DFT results

Q: What does PET-MAD-S 1.6 (machine-learned potential) give for TiTa₈ (No. 139)?
A: The shear modulus (Hill average) is 28.64 GPa, the Young's modulus (Hill average) is 80.13 GPa, the elastic constant C11 is 150.5 GPa, the elastic constant C12 is 122.9 GPa, the elastic constant C13 is 121.7 GPa and the elastic constant C33 is 155.2 GPa.

Q: What does PET-OMat-S (machine-learned potential) give for Nb2Ru2CN (Imma)?
A: The shear modulus (Hill average) is 131.1 GPa, the Young's modulus (Hill average) is 339.1 GPa, the highest zone-centre vibration of the computed cell is 656.4 cm⁻¹, the energy of mixing from NbRuN and NbRuC in the P4/nmm structure is 9.031 meV/atom, the Poisson's ratio (Hill average) is 0.293 and the longitudinal speed of sound in a polycrystal is 6.954 km/s.

Q: What does PET-OMAD-S (machine-learned potential) give for Cu₄Si (No. 87)?
A: The shear modulus (Hill average) is 45.11 GPa, the Young's modulus (Hill average) is 122.8 GPa, the elastic constant C11 is 202.2 GPa, the elastic constant C12 is 119.5 GPa, the elastic constant C13 is 129.0 GPa and the elastic constant C33 is 173.2 GPa.

Task: estimate the EAM (force field) result for FeCo₄PdPt₅Cu (No. 6).
Answer: shear modulus (Hill average) 62.00 GPa, Young's modulus (Hill average) 169.9 GPa, highest zone-centre vibration of the computed cell 249.8 cm⁻¹, energy of mixing from FeCo4Pt6Cu and FeCo4Pd6Cu in the Pmm2 structure 4.215 meV/atom, Poisson's ratio (Hill average) 0.370 and longitudinal speed of sound in a polycrystal 4.418 km/s

Q: What does PET-MAD-S 1.6 (machine-learned potential) give for La₃PdPtGe₄ (No. 8)?
A: The shear modulus (Hill average) is 36.57 GPa, the Young's modulus (Hill average) is 94.55 GPa, the highest zone-centre vibration of the computed cell is 219.8 cm⁻¹, the energy of mixing from La3Pt2Ge4 and La3Pd2Ge4 in the C2/m structure is 0.538 meV/atom, the Poisson's ratio (Hill average) is 0.293 and the longitudinal speed of sound in a polycrystal is 3.929 km/s.

Q: What does rev-vdW-DF2 give for YClBr₂ (No. 12)?
A: The shear modulus (Hill average) is 5.58 GPa, the Young's modulus (Hill average) is 14.37 GPa and the Poisson's ratio (Hill average) is 0.288.

Q: What does MACE-MPA-0+D3(BJ) (machine-learned potential) give for SnSe5 (C2/m)?
A: The shear modulus (Hill average) is 12.15 GPa, the Young's modulus (Hill average) is 32.86 GPa and the Poisson's ratio (Hill average) is 0.352.

Task: estimate the EAM (force field) result for Co21NiPt2 (Immm).
Answer: shear modulus (Hill average) 58.19 GPa, Young's modulus (Hill average) 157.5 GPa, highest zone-centre vibration of the computed cell 307.4 cm⁻¹, energy of mixing from Co7Pt and Co7Ni in the Fm-3m structure -1.979 meV/atom, Poisson's ratio (Hill average) 0.353 and longitudinal speed of sound in a polycrystal 4.996 km/s